InGaZnO4 quenched into the amorphous state at 3 K ps⁻¹, O atom (of a hydroxyl; neighbours Zn at 1.97 Å (which has 4 O), Zn at 2.05 Å (4 O), In at 2.23 Å (6 O); H at 0.988 Å; 0.99 Å from the defect) at interstitial H (charge +1; as a hydroxyl; nearest metals In at 2.3 Å, Zn at 2.4 Å, Zn at 2.4 Å, Ga at 2.7 Å and In at 2.8 Å) / HSE06 ΔSCF on r2SCAN geometries (remark: a learned potential made the glass; includes a lasting rearrangement of the glass; without the cell's charged background, about 0.2 eV higher per unit of positive charge) / O 1s XPS binding energy shift vs. the mean over O atoms in the defect-free film 1.23 eV